First-principles data

At the CCSD(T)//ωB97X-D3(BJ) level, the reaction Sb(SH)₃(g) + e⁻ → Sb(SH)₂⁺(g) + SH⁻(g) + e⁻ (remark: not checked against measurements) shows a 0 K thermochemical limit for the reaction of 7.56 eV.
According to ωB97M-V//ωB97X-D3(BJ), the gas-phase ion-pair formation e⁻ + InCl(AsH3) → In(AsH3)⁺ + Cl⁻ + e⁻ (remark: not checked against measurements) has a 0 K thermochemical limit for the reaction of 6.18 eV.
According to PBE0-D3(BJ)//ωB97X-D3(BJ), the polar dissociation of an isolated Hf(SiH₃)Cl₃ molecule to Hf(SiH₃)Cl₂⁺ and Cl⁻ by electron impact (remark: not checked against measurements) has a 0 K thermochemical limit for the reaction of 9.15 eV.
At the ωB97M-V//ωB97X-D3(BJ) level, the gas-phase dissociative ionization e⁻ + GeH2(NHMe2) → GeH2⁺ (as loosely held pieces) + HNMe2 + 2 e⁻ (remark: not checked against measurements) shows a 0 K thermochemical limit for the reaction of 9.90 eV.
According to PBE0-D3(BJ)//ωB97X-D3(BJ), the gas-phase dissociative ionization e⁻ + TeMe(SH) → Te(SH) + CH3⁺ + 2 e⁻ (remark: not checked against measurements) has a 0 K thermochemical limit for the reaction of 12.14 eV.
At the PBE0-D3(BJ)//ωB97X-D3(BJ) level, the gas-phase dissociative ionization e⁻ + MoOCl(OiPr) → MoCl(OiPr)⁺ + O + 2 e⁻ (remark: not checked against measurements) shows a 0 K thermochemical limit for the reaction of 13.72 eV.
According to ωB97M-V//ωB97X-D3(BJ), the gas-phase DI channel e⁻ + VI₄ → 2e⁻ + VI₃⁺ + I (remark: not checked against measurements; includes a large, rough spin-orbit shift) has a 0 K thermochemical limit for the reaction of 10.17 eV.
According to B2GP-PLYP-D3(BJ)//ωB97X-D3(BJ), the gas-phase DI channel e⁻ + WCl₂(NH₂) → 2e⁻ + WCl(NH₂)⁺ + Cl (remark: not checked against measurements) has a 0 K thermochemical limit for the reaction of 11.89 eV.
According to r2SCAN-D4//ωB97X-D3(BJ), the Si(CF₃)₃⁺ (rearranged structure) + CF₃⁻ ion-pair channel of electron collisions with Si(CF₃)₄ in the gas phase (remark: not checked against measurements) has a 0 K thermochemical limit for the reaction of 8.28 eV.
According to r2SCAN-D4//ωB97X-D3(BJ), the gas-phase dissociative electron attachment e⁻ + ZrMeF3 → ZrF3⁻ + CH3 (remark: not checked against measurements) has a 0 K thermochemical limit for the reaction of 2.14 eV.
At the B2GP-PLYP-D3(BJ)//ωB97X-D3(BJ) level, the gas-phase ion-pair formation e⁻ + RhMe2 → RhMe⁺ + CH3⁻ + e⁻ (remark: not checked against measurements; spin-contaminated) shows a 0 K thermochemical limit for the reaction of 10.44 eV.
At the r2SCAN-D4//ωB97X-D3(BJ) level, Br⁻ formation via the gas-phase ion-pair process SrBr + e → Br⁻ + Sr⁺ + e (remark: not checked against measurements) shows a 0 K thermochemical limit for the reaction of 6.13 eV.
According to PBE0-D3(BJ)//ωB97X-D3(BJ), the gas-phase dissociative ionization e⁻ + GeMe3(SiH3) → GeMe2(SiH3) + CH3⁺ + 2 e⁻ (remark: not checked against measurements) has a 0 K thermochemical limit for the reaction of 13.19 eV.
According to ωB97M-V//ωB97X-D3(BJ), dissociative electron capture by gaseous Be(OH)₂ to form the Be(OH)⁻ anion and neutral OH (remark: not checked against measurements) has a 0 K thermochemical limit for the reaction of 5.10 eV.
At the CCSD(T)//ωB97X-D3(BJ) level, the gas-phase ion-pair formation e⁻ + RhMe(CO)3 → Rh(CO)3⁺ + CH3⁻ + e⁻ (remark: not checked against measurements) shows a 0 K thermochemical limit for the reaction of 9.83 eV.
According to B2GP-PLYP-D3(BJ)//ωB97X-D3(BJ), the gas-phase DI channel e⁻ + CH₂FCl → 2e⁻ + CH₂Cl⁺ + F (remark: this method's mean absolute error is over its lab check's limit) has a 0 K thermochemical limit for the reaction of 13.30 eV.